Q: What does TM give for PbZnSSe [P3m1]?
A: The E$_{f}$ is -0.6 eV atom⁻¹.

Task: estimate the PET-OMat-S+D3(BJ) (machine-learned potential) result for CuTlI4 [I-4].
Answer: E$_{f}$ -0.5 eV atom⁻¹